Q: What does r²SCAN give for Sr<sub>6</sub>Mg<sub>7</sub>H<sub>26</sub> (#12)?
A: The mean ΔE for complete H<sub>2</sub> loss is 1.32 eV per molecule and the theoretical gravimetric H<sub>2</sub> release capacity is 3.63 %.

Q: What does r²SCAN give for LiH (#225)?
A: The mean ΔE for complete H<sub>2</sub> loss is 1.87 eV per molecule and the theoretical gravimetric H<sub>2</sub> release capacity is 12.68 %.

Task: estimate the r²SCAN result for β-KSiH<sub>3</sub>.
Answer: mean ΔE for complete H<sub>2</sub> loss 0.57 eV per molecule and theoretical gravimetric H<sub>2</sub> release capacity 4.31 %

Q: What does r²SCAN give for K<sub>4</sub>Mg<sub>3</sub>H<sub>10</sub> (#139)?
A: The mean ΔE for complete H<sub>2</sub> loss is 1.21 eV per molecule and the theoretical gravimetric H<sub>2</sub> release capacity is 4.21 %.

Q: What does r²SCAN give for LiFeAlH<sub>6</sub> (#173)?
A: The mean ΔE for complete H<sub>2</sub> loss is 0.49 eV per molecule and the theoretical gravimetric H<sub>2</sub> release capacity is 6.31 %.

Task: estimate the r²SCAN result for Na3AlH6 (P21/c) (species: H2).
Answer: mean ΔE for complete H<sub>2</sub> loss 0.88 eV per molecule and theoretical gravimetric H<sub>2</sub> release capacity 5.93 %

Q: What does r²SCAN give for Rb<sub>2</sub>LiMnH<sub>6</sub> (#164)?
A: The mean ΔE for complete H<sub>2</sub> loss is 0.96 eV per molecule and the theoretical gravimetric H<sub>2</sub> release capacity is 2.53 %.